Calculations on an O vacancy with added 2 H near the interface of amorphous SiO2 on amorphous InGaZnO4 (model 2) (6.6 Å into the amorphous InGaZnO4 from interface 1) with HSE06 (remark: one site in one model; the passivant doesn't stay bonded at the defect) yield a net spin moment (charge state +4) of 0.00 μB.